First-principles data

Q: What does HSE03 give for tetragonal lead titanate?
A: The calculated minimum direct energy gap is 3.714 eV.

Task: estimate the LAK result for InAlPAs [P3m1].
Answer: volume per atom 25.0 Å^3/atom

Q: What does DFT (PBEsol) give for FeNiB2 [Pmc21] (+0.8% uniaxial strain along [010]) (remark: doubtful)?
A: The density of electronic states g(E) within roughly 0.2 eV on either side of the Fermi level is 0.229 states/eV per atom.

Task: estimate the rev-vdW-DF2 result for WNbP₂Br₂ [P6̄m2].
Answer: density of electronic states g(E) within roughly 0.2 eV on either side of the Fermi level 0.725 states/eV per atom

Task: estimate the DFT (PBEsol) result for LiScS2 [R-3m].
Answer: low-frequency dielectric constant 19.5

Q: What does DFT (PBEsol) give for TaNbN₂ [P6̄m2]?
A: The heat of formation is -1.37 eV per atom.

Q: What does SevenNet-0 (machine-learned potential) give for Ba2ZrSnO6 [P4/mmm]?
A: The K_0 is 146 GPa.

Task: estimate the DFT (r2SCAN) result for YLuO₃ [R3̄c].
Answer: heat of formation -3.69 eV per atom